r²SCAN+rVV10 gives the reaction [C6H5S]* + MoO2Cl2 → Cl* + [C6H5S]MoO2Cl at a full inhibitor layer of benzenethiol (bound by PhSH + OH* → C6H5S* + H2O; 2.7 per nm²) on amorphous Al2O3 with 7.2 OH/nm² (1.11 nm² cell) (remark: not checked against measurements; one patch of a glass that a learned potential made; the slab has a lower form) a reaction energy from the separated reactants to the adsorbed products of -1.51 eV and an E(separated products) − E(separated reactants) of -0.22 eV.
a collision-limit estimate on CCSD(T)//PBE0-D3(BJ) predicts that the gas-phase reaction Nb(tBu)F4 → NbF4 + tBu (remark: not checked against measurements) has an upper-limit estimate of log10(k∞ / s⁻¹) at T = 200 °C of -3.8, an upper-limit estimate of log10(k∞ / s⁻¹) at T = 300 °C of 0.2 and an upper-limit estimate of log10(k∞ / s⁻¹) at T = 400 °C of 3.0.
rev-vdW-DF2//r²SCAN+rVV10 predicts that the reaction SiH4(g) → SiH3* + H* (dissociative adsorption) at facing atoms of two dimer rows (bare Si and bare Si) on bare Si(001)-2×1 surface (2.36 nm² cell) (remark: not checked against measurements; a state with two lone dangling bonds may have a lower, spin-polarized form) has a reaction energy from separated reactants to product of -1.64 eV.
LAK on r²SCAN geometries predicts that an O atom (bonded to 2 In and 1 Ga; 3.42 Å from the defect) at an O vacancy holding one H (charge -1; as H on metal; the missing O was bonded to 2 In, 1 Ga and 1 Zn; nearest metals Ga at 1.7 Å, Zn at 2.6 Å, In at 2.6 Å, In at 3.0 Å and Zn at 3.4 Å) in reduced-density amorphous InGaZnO4 (ρ = 4.75 g cm⁻³) (remark: such values missed their lab check; a learned potential made the glass; it may ionize in a larger cell; metals trap two of the electrons, and in HSE06 such forms are almost never as stable as charge +1; includes a lasting rearrangement of the glass) has a NQCC C_Q for ¹⁷O of 4.63 MHz.
RPBE on rescaled r²SCAN geometries gives a self-supporting film (orientation (001), thickness 1.77 nm) of AsNb (I41md, no. 109) (12 atomic layers, unlike faces with the top one Nb-terminated, with 8.3 F atoms/nm² adsorbed in an ordered layer on the top face) (remark: not checked against measurements) an adsorption energy per F atom relative to ½ F2 (negative = bound, no ZPE) of -4.22 eV.
r²SCAN gives a magnesium dopant on a gallium site (MgGa) in beta-Ga2O3 (on the Ga site with 6 O neighbours at a mean 2.00 Å, net spin 1 μB at charge 0 and 0 μB at charge -1) (remark: this level is far from its measurements; from an extrapolated curve; such values missed their lab check) an E(q = 0, Req of q = -1) − E(q = 0, Req of q = 0) of 0.39 eV and a Huang–Rhys S of the final charge state 0 after a vertical transition at the geometry of charge state -1 of 6.9.
r²SCAN predicts that an In atom (bonded to 4 O; 2.98 Å from the defect) at an O vacancy (charge +2; the missing O was bonded to 3 In; nearest metals In at 2.3 Å, In at 2.5 Å, In at 3.0 Å, In at 3.2 Å and In at 3.5 Å) in amorphous 10:1:1 indium-gallium-zinc oxide (remark: such values missed their lab check, which had only other elements; a learned potential made the glass; the sign means little, as η is near 1) has an indium-115 quadrupolar coupling C_Q of -221 MHz and an asymmetry parameter of the nuclear quadrupole interaction of 0.91.
HSE06 predicts that near-interface oxygen vacancy in a-HfO2/a-InGaZnO4 (0.5 Å into the amorphous InGaZnO4 from interface 2, total charge +2, reaction: H in the O vacancy + H on a nearby anion → the vacancy + H2) (remark: one path at one site in one model; the reactants have a lower arrangement; not checked against measurements) has a barrier for the forward reaction of 0.62 eV and an energy of the final state relative to the initial state of 0.39 eV.
HSE06 gives an yttrium dopant on an indium site (YIn) in bixbyite In2O3 (Ia-3, no. 206) (in its lowest form at each charge) (remark: not checked against measurements) a relaxation volume in charge state +1 with the Fermi level at the valence band maximum of 6.1 Å³ and a relaxation volume in charge state +1 with the Fermi level at the conduction band minimum of 12.0 Å³.
PBE0-D3(BJ)/SMD//B3LYP-D4 predicts that the oxidation of the Si–Ge linkage in the SiGe model compound SiHF2–GeH3 with AcOOH in H2O (3 further explicit waters, etchant at 1 mol/L, multistep oxidation) (remark: this method missed its lab check; the change with temperature is unreliable; ωB97M-V's barriers for Ge and SiGe are far above those from measured etch rates) has a base-10 logarithm of the per-bond Eyring rate in s⁻¹ at 80 °C and an etchant concentration of 1 mol L⁻¹ of 5.4.
r²SCAN+rVV10//rev-vdW-DF2 predicts that Ta(NH3)I3 adsorbed on N-terminated ε-TaN(10-11) (remark: the same calculation in rev-vdW-DF2 missed its lab check; some starts fell apart, so it may be short-lived) has an energy of formation from Ta(s), HI(g), NH3(g) and H2(g) of -7.93 eV.
optB86b-vdW on r²SCAN geometries gives Cu migration by the vacancy mechanism in NiAl (Pm-3m) (on Ni's site, paired with a vacancy of Ni) (remark: not checked against measurements; an upper bound; activation energies built on it missed their lab check) an Em (3D) of 2.54 eV and a highest saddle-point energy for solute jumps, relative to the most stable solute–vacancy pair of 1.79 eV.
B2GP-PLYP-D3(BJ)//ωB97X-D3(BJ) gives gaseous RuEt⁻ (triplet, anion of: ethylruthenium) a change in electronic energy from triplet to quintet of 0.28 eV.
HSE06-D3//r²SCAN+rVV10 predicts that (2,4-dimethylpentadienyl)(ethylcyclopentadienyl)ruthenium adsorbed on amorphous Si3N4 with 4.3 NH2 and 4.3 NH per nm² (coverage 0.86 per nm², intact) (remark: not checked against measurements; one small patch, and a learned potential made the glass; the surface is metastable, as it has a lower form) has an adsorption energy, negative when adsorption is favourable of -1.09 eV.
transition-state theory on rev-vdW-DF2//r²SCAN+rVV10 gives tetrakis(dimethylamido)zirconium adsorbed on a full inhibitor layer of acetylacetone (enol) (bound by Hacac → C5H7O2* + ½ H2; 2.7 per nm²), less one molecule per cell, on clean tungsten (110) surface (1.48 nm² cell, gas at 10 Pa) (remark: not checked against measurements; with estimated vibrations) a log10 of the equilibrium fractional coverage by the intact molecule at 250 °C, ignoring reactions of -13.6.
r²SCAN+rVV10//rev-vdW-DF2 gives Nb(CH3O)2(ads) on NbSi2(10-12) with Si termination (remark: the same calculation in rev-vdW-DF2 missed its lab check) an energy of formation from Nb(s), CH4(g), H2O(g) and H2(g) of -0.53 eV.
rev-vdW-DF2 predicts that an ordered monolayer of the amine C12H27N (R-NH2 → RNH2*, R = dodecyl) on clean (-111) surface of monoclinic ZrO2 (2.25 molecules per nm², 1 per cell) (remark: not checked against measurements) has a monolayer formation energy per molecule from the uncoated substrate and the vapor (negative values favorable) of -2.21 eV and an area-normalised energy of reaction between the uncoated substrate and the vapour (negative when exothermic) of -5.0 eV/nm².
transition-state theory on optB88-vdW//r²SCAN+rVV10 predicts that the reaction MoCl5 → MoCl4(CH3)* + Cl* (in which the surface's Si-C bond parts, with what it took from the surface in brackets) on a-SiO2 surface terminated by 4.1 Si-CH3 nm⁻² (1.45 nm² cell, gas at 10 Pa) (remark: r2SCAN+rVV10 missed its lab check on sticking probabilities; may include the release of crowding strain; one patch of a glass that a learned potential made; the slab may have a lower form) has an Arrhenius Ea of the reaction from the adsorbed state at 250 °C of 2.18 eV, a lg(k/s⁻¹) for the reaction starting from the adsorbed state, 250 °C of -9.6, a base-10 logarithm of the reverse rate coefficient in s⁻¹ at 250 °C of -8.0 and a log10 of the reaction probability at 250 °C of -20.6.
BEEF-vdW on rev-vdW-DF2 geometries predicts that an ordered monolayer of the sulfonic acid C8H18O3S (R-SO3H → RSO3* + H*, R = octyl, H* on a surface anion) on clean (-111) surface of monoclinic HfO2 (4.58 molecules per nm², 2 per cell) (remark: not checked against measurements) has a monolayer formation energy per molecule from the uncoated substrate and the vapor (negative values favorable) of -2.19 eV.
rev-vdW-DF2 gives MoOI3* on Mo(110) (remark: this method missed its lab check on binding energies; some starts fell apart, so it may be short-lived) a harmonic Gibbs free energy of adsorption at 10 Pa and 200 °C of -5.42 eV, a harmonic Gibbs free energy of adsorption at 10 Pa and 300 °C of -5.11 eV and a harmonic Gibbs free energy of adsorption at 10 Pa and 400 °C of -4.80 eV.
ωB97M-V//ωB97X-D3(BJ) predicts that the dipolar dissociation (DD) channel e⁻ + MoO2 → O⁻ + [MoO]⁺ + e⁻ (gas phase) (remark: not checked against measurements; a ground state's spin is unsure) has a 0 K thermochemical limit for the reaction of 12.32 eV.
PBEsol on r²SCAN geometries gives Cr substituting for Ag at an intrinsic stacking fault (ISF) on (111) in Ag (Fm-3m, no. 225) (remark: not checked against measurements) a ΔE_seg (site adjacent to the fault plane, nearest position, negative = segregation favored) of 0.012 eV and a minimum segregation energy among sites near the fault, negative if attractive of 0.001 eV.
LAK on r²SCAN geometries predicts that an In atom (bonded to 5 O; 3.74 Å from the defect) at interstitial H (charge -1; as H on metal; nearest metals In at 1.7 Å, In at 2.4 Å, In at 3.1 Å, Zn at 3.3 Å and Zn at 3.6 Å) in amorphous 4:2:3 indium-gallium-zinc oxide (remark: such values missed their lab check, which had only other elements; a learned potential made the glass; usually not the lowest form at this charge) has an indium-115 quadrupolar coupling C_Q of 107 MHz.
ωB97M-V//PBE0-D3(BJ) predicts that the gas-phase reaction CH3NHCN → CH3 + NHCN has an enthalpy change for the reaction at 298 K of 319.6 kJ/mol.